First-principles data

Q: What does r2SCAN on HSE06 geometries give for the complex formed by a Ca dopant on a Ga site and a Hf dopant on a Ga site in beta-gallium(III) oxide (#12) (charge +1, spin 1/2, on the Ga site with 6 O at a mean 2.00 Å and the Ga site with 6 O at a mean 2.00 Å, about C1 symmetry, nucleus: Ca with 6 O at 2.15 to 2.31 Å, part of the defect, 2.29 Å from the atom with the most spin) (remark: the isotropic part lacks core polarization)?
A: The isotropic ⁴³Ca hyperfine coupling a is 2.76 MHz and the anisotropic ⁴³Ca hyperfine constant b (A∥ = a + 2b) is -0.29 MHz.

Q: What does rev-vdW-DF2 give for a parallel bilayer of MoS2 sliding from AbA BcB to AbA CaC stacking (at -1% biaxial strain, sites lettered from the bottom, anions in capitals) (remark: not checked against measurements; this method probably binds layers somewhat too strongly)?
A: The binding energy per area between adjacent layers is 22.61 meV/Å^2, the activation energy for interlayer sliding is 15.57 meV per unit cell and the interlayer sliding barrier per unit area is 1.833 meV/Å^2.

Q: What does HSE06 on r2SCAN geometries give for an In atom (with a share of the trapped electrons; neighbours O at 2.22, 2.27, 2.29 and 2.58 Å; H at 2.02 Å; nearest metal Zn at 2.79 Å; 1.53 Å from the defect) at an O vacancy with one H 2.3 Å away (charge -1; as H on metal; the missing O was bonded to 1 In and 3 Zn; the metals nearest to the vacant site are In at 1.5 Å, Zn at 1.7 Å, Zn at 1.9 Å, Zn at 2.4 Å and Zn at 3.4 Å) in amorphous In-Zn mixed oxide with a molar In-to-Zn ratio of 1:1 (remark: such values missed their lab check, which had only other elements; a learned potential made the glass; it may ionize in a larger cell; metals trap two of the electrons, and in HSE06 such forms are almost never as stable as charge +1)?
A: The quadrupole coupling constant C_Q of ¹¹⁵In is 212 MHz and the η (EFG) is 0.61.

Q: What does r2SCAN give for a Ga atom (bonded to 5 O; 3.82 Å from the defect) at an O vacancy holding two H (charge +2; as one H on metal and a hydroxyl; the missing O was bonded to 3 Ga; nearest metals Ga at 1.8 Å, Ga at 2.1 Å, Ga at 2.1 Å, Ga at 3.1 Å and Ga at 3.6 Å) in amorphous In-Ga mixed oxide with a molar In-to-Ga ratio of 1:5 (remark: not checked against measurements; a learned potential made the glass; without the cell's charged background, about 0.2 eV higher per unit of positive charge; with the core hole its sign may differ)?
A: The initial-state contribution to the Ga 1s binding energy shift from the average over Ga atoms in the defect-free film is 0.10 eV and the Ga 1s binding energy shift without final-state effects, relative to the same atom in the absence of the defect is 0.14 eV.

Task: estimate the LAK with a full core hole on r2SCAN geometries result for an O atom (neighbours Ga at 1.82 Å (which has 4 O), Zn at 1.95 Å (4 O), In at 2.02 Å (6 O), In at 2.61 Å (6 O); 3.82 Å from the defect) at an O vacancy (charge +2; the missing O was bonded to 1 In, 1 Ga and 1 Zn; nearest metals Zn at 2.3 Å, In at 3.3 Å, Ga at 3.3 Å and In at 3.6 Å) in a-InGaZnO4 (low density, 4.75 g/cc) (remark: such values missed their lab check; a learned potential made the glass).
Answer: shift in the O K-edge absorption threshold with respect to the same atom without the defect 0.24 eV and ΔE_centroid (O K-edge XAS, relative to the same atom without the defect) 0.12 eV

Q: What does PBEsol ΔSCF on r2SCAN geometries give for an O atom (bonded to 1 Al at 1.71 Å and 1 Ta at 1.90 Å with an angle of 139°; 2.0 Å into the amorphous Al2O3 from the electrode's outer plane) in a stack of TaN(001)/a-Al2O3/TaN(001) MIM structure (remark: atoms' shifts narrowly missed their lab check; one small model of the interface; the stack has a lower, rebuilt form; the shift's zero is unsure by a few tenths of an eV)?
A: The ΔE_B(O 1s) relative to the a-Al2O3 average taken 3–5.5 Å from the metal electrode is -1.69 eV, the O 1s BE shift excluding final-state screening, referenced to the mean line of the amorphous Al2O3 region 3 to 5.5 Å from the metal is -0.72 eV and the O 1s final-state shift vs. the mean BE in a-Al2O3 at 3–5.5 Å from the metal is -0.97 eV.

Task: estimate the TASK result for a near-interface arsenic vacancy in the Al2O3/In-terminated InAs(001) stack (2.0 Å deep in InAs, from interface 1 at its cation-terminated top (001) face bordering Al2O3) (remark: one site in one model; a metastable level in HSE06; includes a wider rearrangement of the stack; the defect moves or rebonds away from this site; the same calculation in HSE06 missed its lab check).
Answer: defect transition level (+3/+2) above E_V of InAs 0.27 eV

Q: What does rev-vdW-DF2 give for GaSe-type GaTe in a parallel bilayer, interlayer slip from the AbbA BccB to the AbbA CaaC stacking (site letters run upward through the stack, cations lowercase and anions uppercase) (remark: not checked against measurements; sensitive to the choice of valence shells)?
A: The binding energy per area between adjacent layers is 15.59 meV/Å^2, the activation energy for interlayer sliding is 19.96 meV per unit cell, the interlayer sliding barrier per unit area is 1.375 meV/Å^2 and the peak interlayer shear stress τ_max is 293 MPa.